* pristine Ta(110), Cl atom (bonded to 4 Ta of the surface) of reacted WCl5 (split into ClW (on Ta) and 4 × Cl (on Ta)), coverage 0.81 per nm²: PBEsol ΔSCF on r²SCAN+rVV10 geometries (remark: its lab check passed, but had no case like this; other products may be lower) BE(Cl 2p3/2) relative to the Fermi edge with single-line experimental calibration 199.93 eV
* clean (100) surface of germanium with p(2×2) ordering of buckled dimers, Cl atom (bonded to Ge of the surface; one of 2 alike) of the adsorbed product of the step MoO2Cl* → MoO2* + Cl* (earlier: MoO2Cl2 dissociates at its bond to Cl), coverage 0.78 per nm²: r²SCAN ΔSCF on r²SCAN+rVV10 geometries (remark: its lab check passed, but had no case like this; the product may have lower forms) Cl 2p3/2 core ionization energy (relative to the vacuum level of the surface with no adsorbate, calibrated using one experimental peak) 203.08 eV
* wurtzite ZnO(10-10) fluorinated to 11.9 F/nm², Cl atom (bonded to 2 Zn of the surface) of reacted AlCl3 (split into AlCl2 (on F and O) and Cl (on Zn)), coverage 0.75 per nm²: PBEsol ΔSCF on r²SCAN+rVV10 geometries (remark: its lab check passed, but had no case like this; the surface is metastable, as it has a lower form; other products may be lower) Cl 2p3/2 core ionization energy (relative to the vacuum level of the surface with no adsorbate, calibrated using one experimental peak) 205.48 eV
* fluorine-terminated m-ZrO2(001) with a bridging F density of 7.5 nm⁻², Cl atom (bonded to Zr of the surface) of reacted SiMe3Cl (split into C3H9Si (on O) and Cl (on Zr)), coverage 0.93 per nm²: r²SCAN ΔSCF on r²SCAN+rVV10 geometries (remark: its lab check passed, but had no case like this; other products may be lower) Cl 2p3/2 core ionization energy (relative to the vacuum level of the surface with no adsorbate, calibrated using one experimental peak) 203.45 eV
* hydroxylated hexagonal La2O3(0001) with a surface OH concentration of 10.0 × 10¹⁴ cm⁻², Cl atom (bonded to Mo; accepting an H bond from O) of intact adsorbed MoO2Cl2, coverage 0.83 per nm²: r²SCAN ΔSCF on r²SCAN+rVV10 geometries (remark: its lab check passed, but had no case like this; one of several forms of this termination; the surface is metastable, as it has a lower form; partly dissociated, with a bond stretched by over 18%; a bond of the surface opens; a little less sure, as it converged slowly) Cl 2p3/2 core ionization energy (relative to the vacuum level of the surface with no adsorbate, calibrated using one experimental peak) 202.11 eV
* fluorinated monoclinic HfO2(001), with 7.6 bridging F per nm², Cl atom (bonded to Zr, and to Hf of the surface; one of 2 alike) of intact adsorbed ZrCl4, coverage 0.95 per nm²: PBEsol ΔSCF on r²SCAN+rVV10 geometries (remark: its lab check passed, but had no case like this; one of several forms of this termination; the surface is metastable, as it has a lower form) Cl 2p3/2 core ionization energy (relative to the vacuum level of the surface with no adsorbate, calibrated using one experimental peak) 204.68 eV
* AlN(0001), with three F for every four top Al atoms, Cl atom (bonded to Zr; one of 2 alike) of intact adsorbed ZrCl4, coverage 1.00 per nm²: HSE06 ΔSCF on r²SCAN+rVV10 geometries (remark: its lab check passed, but had no case like this; the slab has an unscreened polarization field; the slab's own field lowers the top's lines by roughly 0.55 eV against the substrate's; a bond of the surface opens) Cl 2p3/2 core ionization energy (relative to the vacuum level of the surface with no adsorbate, calibrated using one experimental peak) 204.90 eV
* bare Pt(111), Cl atom (in BCl2; bonded to B, and to Pt of the surface) of the adsorbed product of the step BCl3 → BCl2* + Cl*, coverage 0.94 per nm²: r²SCAN ΔSCF on r²SCAN+rVV10 geometries (remark: its lab check passed, but had no case like this; the program warned about the relaxation's electronic state; the product may have lower forms) BE(Cl 2p3/2) relative to the Fermi edge with single-line experimental calibration 198.47 eV
* (101)-oriented α-cristobalite SiO2 with surface concentrations of 2.4 × 10¹⁴ OSi(CH3)3/cm² and 2.4 × 10¹⁴ OH/cm², Cl atom (bonded to In; one of 3 alike) of intact adsorbed InCl3, coverage 0.61 per nm²: HSE06 ΔSCF on r²SCAN+rVV10 geometries (remark: its lab check passed, but had no case like this; one of several forms of this termination) Cl 2p3/2 core ionization energy (relative to the vacuum level of the surface with no adsorbate, calibrated using one experimental peak) 203.99 eV
* amorphous InGaZnO4 with a surface OH density of 6.9 nm⁻², Cl atom (in AlCl; bonded to Al; accepting an H bond from O) of the adsorbed product of the step O-H* + O-AlMeCl* → (O)2AlCl* + CH4 (earlier: AlMe2Cl monomer binds at O-H and loses Me as CH4), coverage 0.86 per nm²: r²SCAN ΔSCF on r²SCAN+rVV10 geometries (remark: its lab check passed, but had no case like this; one small patch, and a learned potential made the glass; the surface is metastable, as it has a lower form; the product may have lower forms) Cl 2p3/2 core ionization energy (relative to the vacuum level of the surface with no adsorbate, calibrated using one experimental peak) 203.39 eV
* clean, distorted cubic TaN(100) surface, Cl atom (bonded to Al, and to Ta of the surface) of intact adsorbed AlMe2Cl, coverage 0.65 per nm²: r²SCAN ΔSCF on r²SCAN+rVV10 geometries (remark: its lab check passed, but had no case like this; the thin slab distorts; the surface is metastable, as it has a lower form; the slab is probably too thin, so it may be 0.4 eV off) BE(Cl 2p3/2) relative to the Fermi edge with single-line experimental calibration 200.28 eV
* pristine surface of amorphous Al2O3, Cl atom (bonded to Al of the surface) of reacted BCl3 (split into BCl2 (on Al and O) and Cl (on Al)), coverage 0.90 per nm²: PBEsol ΔSCF on r²SCAN+rVV10 geometries (remark: its lab check passed, but had no case like this; one small patch, and a learned potential made the glass; other products may be lower) Cl 2p3/2 core ionization energy (relative to the vacuum level of the surface with no adsorbate, calibrated using one experimental peak) 204.33 eV
* pristine W(110), Cl atom (bonded to 3 W of the surface; one of 3 alike) of reacted PCl3 (split into P (on W) and 3 × Cl (on W)), coverage 0.88 per nm²: r²SCAN ΔSCF on r²SCAN+rVV10 geometries (remark: its lab check passed, but had no case like this; other products may be lower) BE(Cl 2p3/2) relative to the Fermi edge with single-line experimental calibration 199.56 eV
* pristine Cu2O (111) facet, Cl atom (bonded to Cu of the surface) of reacted SiHCl3 (split into Cl2HSi (on Cu and O) and Cl (on Cu)), coverage 0.81 per nm²: PBEsol ΔSCF on r²SCAN+rVV10 geometries (remark: its lab check passed, but had no case like this; another termination may be more stable; the surface is metastable, as it has a lower form; includes a rearrangement of the slab; other products may be lower) Cl 2p3/2 core ionization energy (relative to the vacuum level of the surface with no adsorbate, calibrated using one experimental peak) 203.22 eV
* bare Mo(110), Cl atom (bonded to Si) of intact adsorbed SiMeCl3, coverage 0.89 per nm²: PBEsol ΔSCF on r²SCAN+rVV10 geometries (remark: its lab check passed, but had no case like this; at best metastable, as a reacted form is lower; the hole is probably overscreened in this small cell; a charge-transfer final state, so the main line may lie higher) BE(Cl 2p3/2) relative to the Fermi edge with single-line experimental calibration 200.69 eV
* pristine GaN (10-10) facet, Cl atom (bonded to Al, and to Ga of the surface) of intact adsorbed AlMe2Cl, coverage 1.01 per nm²: PBEsol ΔSCF on r²SCAN+rVV10 geometries (remark: its lab check passed, but had no case like this; at best metastable, as a reacted form is lower) Cl 2p3/2 core ionization energy (relative to the vacuum level of the surface with no adsorbate, calibrated using one experimental peak) 204.37 eV